{"formula": "triclinic Ir2RhTe6", "sg": "#2", "case": "(01-1)-oriented surface", "xc": "RPBE", "adsorption energy of O by RPBE [eV]": 1.79, "adsorption energy of OH by RPBE [eV]": 0.93, "adsorption energy of O less that of OH by RPBE [eV]": 0.86}